HSE (32% exact exchange) predicts that Ge in strained Al12Ga36N48 (ε = +1.35%) has an energy relative to the unstrained binaries of 4 meV per cation.